Crystal, Space group, Case, Theory, Remark, Result
ZnSn2O5, Cmcm, -, hybrid DFT (HSE06), -, net magnetic moment 0.00 μB per atom
ZrPtSi, F-43m, "temperature: 300, bands: hse06, carriers: holes, doping: 19", r²SCAN's bands fitted to HSE06's (with spin-orbit coupling), -, "band gap of the bands used, in HSE06 with spin-orbit coupling 1.60 eV"
CoPd5, Cmmm, -, DFT (r2SCAN), -, largest atomic moment 2.36 μB; magnetisation 0.53 T; size of the spin polarisation at Fermi level 53 %; lead of parallel spins over the best other order 61 meV per magnetic atom
ZnBe2Te3, Cc, -, DFT (r2SCAN), -, volume 24.5 Å³ per atom
Y2Si2O7, P4_12_12, (001) slab, DFT (r2SCAN), -, surface energy 1.17 J/m²
Bi2Ti2O7, Fd-3m, -, hybrid DFT (HSE06), -, volume 12.4 Å³ per atom
Be2Al2CSe2S, Pmm2, temperature: 300, DFT (r2SCAN), -, lattice thermal conductivity along c at 300 K by the Boltzmann equation in r2SCAN 28.91 W/(m K); rise in the lattice thermal conductivity in r2SCAN at 300 K with one isotope of each element 22.4 %
ReAl2Sn, P21/c, -, DFT (r2SCAN), -, volume 19.9 Å³ per atom
Li2BeSnTe4, Pm, (010) surface, r²SCAN+rVV10, -, surface energy 0.30 J/m²
MgSnVO3F3, Pca2_1, -, DFT (r2SCAN), the magnetic order is undecided, net magnetic moment 0.22 μB per atom
Ge3Sb4Te3, R3m, -, hybrid DFT (HSE06), -, computed least direct gap 0.59 eV
LuYCo4, P-3m1, spin-paired calculation, DFT (r2SCAN), -, formation energy 0.03 eV per atom
Ni2Cr2Ti2O9, P-3c1, (01-12) slab, r²SCAN+U, -, surface energy 1.37 J/m²
Cs3Bi, Fm-3m, "temperature: 300, bands: hse06, carriers: electrons, doping: 19", r²SCAN's bands fitted to HSE06's (with spin-orbit coupling), -, "band gap of the bands used, in HSE06 with spin-orbit coupling 0.54 eV"
BiRh3S6, P-31c, "temperature: 900, bands: hse06, carriers: holes, doping: 19", phonons at Γ and the response to a field (r²SCAN+rVV10), -, "static permittivity, as AMSET was given it 29.2; polar phonon's effective energy 16 meV"
LiBe3Al2, P6_3/mmc, -, DFT (PBEsol), -, density 2.13 g/cm³; energy above competing phases 145 meV/atom; states at Fermi level 0.19 per eV per atom
GeS2, I-42d, temperature: 300, hybrid DFT (HSE06), -, lattice thermal conductivity along c at 300 K by the Boltzmann equation in HSE06 8.95 W/(m K); rise in the lattice thermal conductivity in HSE06 at 300 K with one isotope of each element 2.8 %
NaCaTiTaO6, P21, -, DFT (r2SCAN), -, bulk modulus 150 GPa
CsInAs4, C2, "temperature: 600, bands: hse06, carriers: electrons, doping: 19", r²SCAN's bands fitted to HSE06's (with spin-orbit coupling), -, "band gap of the bands used, in HSE06 with spin-orbit coupling 1.69 eV"
TaSi, Pnma, -, DFT (r2SCAN), -, density 11.46 g/cm³; energy above competing phases 151 meV/atom; cohesive energy 6.70 eV/atom; states at Fermi level 0.47 per eV per atom
Mn3Sb, Cmcm, -, DFT (r2SCAN), -, bulk modulus 68 GPa
CdGa4Sb4Se, R3m, -, strained cells' stresses (r²SCAN+rVV10), -, "longitudinal modulus, as AMSET was given it 95 GPa"
NaAgIn2Se4, P2/c, (10-1) slab, r²SCAN+rVV10, -, surface energy 0.43 J/m²
Sr4PtAs2, I-42d, "temperature: 600, bands: hse06, carriers: electrons, doping: 19", r²SCAN's bands fitted to HSE06's (with spin-orbit coupling), -, "band gap of the bands used, in HSE06 with spin-orbit coupling 1.40 eV"
2H-CuScO2, P6_3/mmc, element: Cu, r²SCAN+U, -, field gradient Vzz at Cu -10.73 10²¹ V/m²; asymmetry η of the gradient at Cu 0.00; quadrupole coupling of ⁶³Cu 57.07 MHz; quadrupole resonance frequency of ⁶³Cu 28.54 MHz
Y2AsN3, Cm, -, DFT (r2SCAN), -, density 5.69 g/cm³; energy above competing phases 204 meV/atom; cohesive energy 5.35 eV/atom
TiNbMn2Ni4Sb4, I-4, -, "phonons alone in PBEsol, with the spins held in order, at 300 K", -, phonon-limited resistivity at 300 K 59.84 μΩ cm; phonon-limited mean free path of electrons at 300 K 5.6 nm
cubic Hf3N4, -, -, phonons at Γ and the response to a field (r²SCAN), -, "static permittivity, as AMSET was given it 41.0; polar phonon's effective energy 74 meV"
TbTe, Fm-3m, -, r²SCAN+rVV10, -, density 8.24 g/cm³; energy above competing phases 33 meV/atom; states at Fermi level 0.53 per eV per atom
MnBeB3, P2/m, -, DFT (r2SCAN), -, bulk modulus 236 GPa
SrPt4As6, R-3, "temperature: 600, bands: hse06, carriers: electrons, doping: 19", "strained cells' levels (r²SCAN, without spin-orbit coupling)", -, electrons' deformation potential 3.3 eV
MgZn2O3, Immm, (130) slab, DFT (r2SCAN), -, surface energy 0.92 J/m²